DFT-PBE gives orthorhombic GaAl5As6 in Pmm2 a volume per atom of 23.6 Å^3/atom.
DFT-r2SCAN predicts that the (11-20) surface of YAlO3 in R-3c (8.0 Å film) has an electron affinity of 2.07 eV.
DFT-PBEsol predicts that rhombohedral PbCdSTe(11-20) surface in R3m (8.5 Å thick film) has an E_vac − E_VBM of 5.31 eV.
DFT-PBE gives the (010) surface plane of orthorhombic silica (SiO2) in Pna2_1 (14.2 Å thick film) an electron affinity of 4.29 eV. In experiments on SiO2 (phase not stated), the electron affinity is 0.9 eV.
r²SCAN+rVV10 gives rhombohedral GST124 (GeSb2Te4) in R3m a volume per atom of 31.3 Å^3/atom.
DFT-PBE gives a neutral O vacancy (6-fold site) in BaSrTi2O6 in R3m (30-atom cell) (remark: doubtful: the moment doesn't fit the electron count, so bands are partly filled on this k-mesh) a calculated maximum gap around the Fermi energy of 1.701 eV and a calculated energy separation between the highest filled and lowest empty states of 0.000 eV. Experiment gives Ba0.5Sr0.5TiO3 (alloy, Pm-3m) an optical gap of 3.2 eV (film, spin-coated at 8000 rpm on Si(100), annealed 850 C, reflectance Tauc plot).
optB88-vdW gives monoclinic Bi3SbS2TeSe3 in Cm a ΔHf of -0.39 eV per atom.
DFT (LDA) gives the (001) surface plane of karrooite (magnesium dititanate) (5.1 Å thick film) (remark: doubtful: it includes the strain energy of another functional's geometry) a surface energy per unit area of 1.68 J/m^2.
DFT-PBEsol gives monoclinic ZrTi5N6(100) surface in C2/m (6.4 Å thick film) a DOS within ~0.2 eV of EF of 0.368 states/eV per atom.
DFT-PBEsol gives orthorhombic ZrPtSi2 in Pmn2_1 a DOS within ~0.4 eV of EF of 0.342 states/eV per atom.
RPBE gives the (010) surface of alpha-PbF2 in Pnma (9.6 Å film) (remark: doubtful: it includes the strain energy of another functional's geometry) a surface energy per unit area of 0.16 J/m^2.
DFT-PBEsol gives orthorhombic MgCd4SSe4 in Imm2 a ΔHf of -0.71 eV per atom.
RPBE gives the (11-20) surface of CoZnAsBr in R3m (5.3 Å film) (remark: doubtful: it includes the strain energy of another functional's geometry) a surface energy per unit area of 0.05 J/m^2.
PET-OMat-S (machine-learned potential) gives a neutral Ti vacancy (site 2 of 3) in orthorhombic Ti4Pt4Ge3Si in Amm2 (24-atom host supercell, chemical potentials taken from the elemental phases) a defect formation energy of 3.73 eV.
DFT-r2SCAN predicts that a neutral Al vacancy (next to 4 As) in Ga2AlNAs2 in Pm (24-atom cell) has an average outward breathing displacement of the defect's nearest neighbours of -0.296 Å and a greatest distance moved by any host atom of 0.529 Å.
DFT-PBEsol gives triclinic SnSi in P1 a DOS within ~0.4 eV of EF of 0.155 states/eV per atom and a ΔE_mix vs. R-3 Si and R-3 Sn of 120.9 meV per atom.
DFT-PBE gives a neutral Si vacancy (6-fold site) in Pt2Si3 in P63/mmc (40-atom cell, Pt-rich) (remark: doubtful) a defect formation energy of -0.16 eV.
DFT-PBEsol predicts that a neutral Ti vacancy (next to 12 Ti) in trigonal HfTi2 in P-3m1 (Ti-rich case, periodic cell with 24 atoms) has a defect formation energy of 2.17 eV.
DFT-PBEsol predicts that a neutral W vacancy (site 2 of 2) in a sheet of NbW2S3Se3 (27-site supercell) has a vertical height h between the lowest and highest atoms of 3.515 Å, an average outward breathing displacement of the defect's nearest neighbours of -0.027 Å and a greatest distance moved by any host atom of 0.105 Å.
PW91 predicts that Cu3Au-type MnPt3(111) surface (4.5 Å thick film) has a DOS within ~0.2 eV of EF of 1.017 states/eV per atom, a spin polarization around the Fermi energy of -2.71 % and a maximum site-projected spin moment of 4.092 Bohr magnetons.
DFT-PBE gives monoclinic La4Y2O9 in C2/m a closest atom–atom distance of 2.229 Å.
DFT-PBEsol predicts that a neutral N vacancy (site 1 of 8) in SiGe5N8 in Pm (28-atom cell) (remark: doubtful: the moment doesn't fit the electron count, so bands are partly filled on this k-mesh) has a net spin magnetization integrated over the cell of 0.705 Bohr magnetons and a maximum site-projected spin moment of 0.126 Bohr magnetons.
SCAN predicts that orthorhombic AlBPN in Pmc2_1 (remark: doubtful: it includes the strain energy of another functional's geometry) has an alloy formation enthalpy from the Pmc21 parent compounds AlBN2 and AlBP2 of 139.4 meV per atom.
DFT (LDA) predicts that tetragonal SrHfBi4Sb2 in P-4m2 has a volume per atom of 27.9 Å^3/atom.
DFT-PBE predicts that the (110) surface of TiGeSi in F222 (4.3 Å film) (remark: doubtful) has a work function φ of 3.90 eV.
DFT-r2SCAN predicts that Zn at the Cu position in cuprite cuprous oxide (1-in-32 replacement) has a substitution energy of 0.39 eV.
MACE-MPA-0 (machine-learned potential) predicts that hexagonal AuAg3(0001) surface in P6_3/mmc (7.1 Å thick film) has a surface energy per unit area of 0.67 J/m^2.
HSE06@PBE gives rhombohedral SrCaF4(11-20) surface in R-3m (7.9 Å thick film) an electron affinity of 0.83 eV.
DFT-PBE gives rock-salt hafnium nitride(001) surface in Fm-3m (20.4 Å thick film) a work function φ of 2.29 eV. In the lab, HfN (Fm-3m) shows a work function of 3.7 eV.
r²SCAN+D3(BJ) predicts that the (11-20) surface of CsBrF6 in R-3 (4.0 Å film) has an electron affinity of 4.37 eV.
DFT-PBE predicts that a film, in (001) orientation, of nickel monosilicide (NiSi) (~8 Å thick, outermost Si replaced by Al) (remark: doubtful) has a DOS within ~0.2 eV of EF of 0.354 states/eV per atom.
HSE06@PBE predicts that monoclinic Pb2Bi2Te5(010) surface in Cm (6.3 Å thick film) has an electron affinity of 3.46 eV.